First-principles data

According to LAK on r2SCAN geometries, an O atom (bonded to 1 Ga and 3 Zn; 3.91 Å from the defect) at an O vacancy holding one H (charge +1; as H on metal; the missing O was bonded to 2 In, 1 Ga and 1 Zn; nearest metals In at 2.0 Å, Zn at 2.2 Å, In at 2.8 Å, Ga at 3.3 Å and Ga at 3.5 Å) in a-InGaZnO$_4$ cooled at a rate of 270 × 10¹² K/s (remark: such values missed their lab check; a learned potential made the glass; includes a lasting rearrangement of the glass) has a nuclear quadrupole coupling constant C_Q of ¹⁷O of -3.37 MHz.